DFT results

## MnO2 (I41/amd)
r²SCAN+U results
shear modulus of elasticity: 100 GPa
modulus of elasticity: 255 GPa

## Ca2MnAl3 (P4332)
r²SCAN results
shear modulus of elasticity: 43 GPa
modulus of elasticity: 103 GPa

## LiPN2 (Pna21)
r²SCAN results
shear modulus of elasticity: 113 GPa
modulus of elasticity: 268 GPa

## Cs7Pb7O9(BO3) (R3)
r²SCAN+rVV10 results
shear modulus of elasticity: 9 GPa
modulus of elasticity: 23 GPa

## Fr6Te2S (Pnma)
r²SCAN+rVV10 results
shear modulus of elasticity: 5 GPa
modulus of elasticity: 13 GPa

## BaMgS2 (Pnma)
r²SCAN results
shear modulus of elasticity: 28 GPa
modulus of elasticity: 71 GPa

## silicon ditelluride (SiTe2) (I-42d)
r²SCAN results
shear modulus of elasticity: 11 GPa
modulus of elasticity: 28 GPa

## gadolinium molybdate (Gd2Mo3O12) (Pba2)
r²SCAN results
shear modulus of elasticity: 29 GPa
modulus of elasticity: 71 GPa